NiBi3 in Pnma, no. 62; r2SCAN+rVV10; imaginary part of the dielectric constant due to interband transitions at 3 eV: 20; imaginary part of the dielectric constant due to interband transitions at 5 eV: 6.2
Sr2PtSb2 in C2/m, no. 12; r2SCAN+rVV10; imaginary part of the dielectric constant due to interband transitions at 3 eV: 9.9; imaginary part of the dielectric constant due to interband transitions at 5 eV: 6.6